Computed values

ScInN2 in P4/mmm (+1.5% uniaxial strain along [001], other dimensions held) was studied in optB88-vdW, where its energy relative to the unstrained cell equals 2.267 meV/atom and its uniaxial stress, positive in tension equals 3.832 GPa.
Within SevenNet-l3i5 (machine-learned potential), KCoF₃ in No. 123 (-1% uniaxial strain along [100]) is found to have an energy relative to the unstrained cell of 0.435 meV/atom and a uniaxial stress, positive in tension of -1.031 GPa.
rock-salt ScN (+3% biaxial strain in the (111) plane) was studied in PET-MAD-S 1.6 (machine-learned potential), where its energy relative to the unstrained cell equals 28.15 meV/atom and its mean in-plane stress, positive in tension equals 12.68 GPa.
Li2TaAsO6 in R3 (+2.4% biaxial strain in the (0001) plane) was studied in PET-OMat-S (machine-learned potential), where its energy relative to the unstrained cell equals 8.732 meV/atom and its mean in-plane stress, positive in tension equals 5.892 GPa.
NiSnSe in No. 198 (-3% biaxial strain in the (111) plane, other dimensions held) was studied in PBE (remark: doubtful), where its energy relative to the unstrained cell equals 24.39 meV/atom.
Within LDA, ScSnSe₂I in No. 119 (+3% uniaxial strain along [001]) is found to have an energy relative to the unstrained cell of 5.403 meV/atom and a uniaxial stress, positive in tension of 1.859 GPa.
Within PBE+D3(BJ), 1T-HfSe₂ in No. 164 (+4.5% shear strain between [11-20] and [0001]) is found to have an energy relative to the unstrained cell of 2.173 meV/atom and a shear stress of 0.632 GPa.
Within PBEsol+D3, Ga2SeS in P-6m2 (-1.5% biaxial strain in the (0001) plane) is found to have an energy relative to the unstrained cell of 4.471 meV/atom and a mean in-plane stress, positive in tension of -2.038 GPa.
A sheet of TaMoSe4 (-2% uniaxial strain in its plane, at right angles to a shortest lattice vector) was studied in PET-OMat-S (machine-learned potential), where its energy relative to the unstrained cell equals 2.299 meV/atom and its uniaxial stress, positive in tension equals -1.087 N/m.
Within MACE-MPA-0+D3(BJ) (machine-learned potential), PtS₂ in No. 164 (+1% uniaxial strain along [1-100]) (remark: doubtful: it relaxed to a cell whose proportions differ from the given one's by over 8%) is found to have an energy relative to the unstrained cell of 0.739 meV/atom and a uniaxial stress, positive in tension of 1.321 GPa.
Within PBEsol, Ba₃ZrTi₂O₉ in No. 99 (+2% biaxial strain in the (001) plane, other dimensions held) is found to have an energy relative to the unstrained cell of 12.25 meV/atom and a mean in-plane stress, positive in tension of 7.247 GPa.
CaMgNH in No. 109 (+1.5% biaxial strain in the (100) plane, other dimensions held) was studied in PBE+D3(BJ), where its energy relative to the unstrained cell equals 2.871 meV/atom and its mean in-plane stress, positive in tension equals 2.430 GPa.
Within PET-MAD-S 1.6 (machine-learned potential), SnGeO₄ in No. 65 (+1.5% uniaxial strain along [001]) is found to have an energy relative to the unstrained cell of 2.565 meV/atom and a uniaxial stress, positive in tension of 5.032 GPa.
Within PET-OMAD-S (machine-learned potential), GaB4N3P2 in R3m (+3% biaxial strain in the (0001) plane, other dimensions held) is found to have an energy relative to the unstrained cell of 22.87 meV/atom and a mean in-plane stress, positive in tension of 12.46 GPa.
Within PBE, rock-salt LiCl in Fm-3m (+3% biaxial strain in the (111) plane) is found to have an energy relative to the unstrained cell of 6.585 meV/atom and a mean in-plane stress, positive in tension of 1.937 GPa.
SnGeN₂ in No. 46 (+1.5% biaxial strain in the (001) plane) was studied in SevenNet-l3i5 (machine-learned potential), where its energy relative to the unstrained cell equals 3.706 meV/atom and its mean in-plane stress, positive in tension equals 2.634 GPa.
Within PBEsol, LiScSTe in No. 25 (-1% biaxial strain in the (001) plane) is found to have an energy relative to the unstrained cell of 1.884 meV/atom and a mean in-plane stress, positive in tension of -1.278 GPa.
Within rigid-ion Morse (force field), NiO in R-3m (+3.6% shear strain between [1-100] and [0001]) is found to have an energy relative to the unstrained cell of 4.211 meV/atom and a shear stress of 4.039 GPa.
Within LDA, ScTaCl₈ in No. 3 (+2% biaxial strain in the (001) plane) (remark: doubtful: it includes the strain energy of another functional's geometry) is found to have an energy relative to the unstrained cell of 8.765 meV/atom.
β-Ta in P42/mnm (-2% uniaxial strain along [001]) was studied in spline MEAM (force field), where its energy relative to the unstrained cell equals 4.835 meV/atom and its uniaxial stress, positive in tension equals -4.267 GPa.
half-Heusler ScNiBi in F-43m (-2.4% biaxial strain in the (001) plane, other dimensions held) was studied in SevenNet-0 (machine-learned potential), where its energy relative to the unstrained cell equals 15.70 meV/atom and its mean in-plane stress, positive in tension equals -5.564 GPa.
SnMoS₄ in No. 187 (+1.5% biaxial strain in the (0001) plane) was studied in LDA, where its energy relative to the unstrained cell equals 6.501 meV/atom and its mean in-plane stress, positive in tension equals 3.597 GPa.
Within PBE+D3, CuPt-ordered InGaSb2 in R3m (+2% uniaxial strain along [11-20], other dimensions held) (remark: doubtful: it includes the strain energy of another functional's geometry) is found to have an energy relative to the unstrained cell of -3.955 meV/atom.
LaMn₂Li₃ in No. 191 (-2.4% uniaxial strain along [1-100]) was studied in PET-OMat-S (machine-learned potential), where its energy relative to the unstrained cell equals 1.108 meV/atom and its uniaxial stress, positive in tension equals -0.812 GPa.